Task: estimate the DFT-r2SCAN result for W2CoPt (space group I4/mmm, No. 139).
Answer: V/N 14 Å3/atom

Q: What does DFT-PBEsol give for La3LuTe2SeS (space group Pm, No. 6)?
A: The bulk modulus B is 72 GPa.